DFT results

We ran harmonic transition-state theory on RPBE//rev-vdW-DF2 on the surface step CH₂CHCHCH₂O* + O* → CH₂CHCHCHO* + OH* on the (211) face of rhodium and found that its log10 of the forward rate constant in s⁻¹ (200 °C, per site at unit coverages) is -1.1, its log10 of the forward rate constant in s⁻¹ (300 °C, per site at unit coverages) is 1.3, its log10 of the forward rate constant in s⁻¹ (400 °C, per site at unit coverages) is 3.1 and its log10 of the backward rate constant in s⁻¹ (300 °C, per site at unit coverages) is -7.8.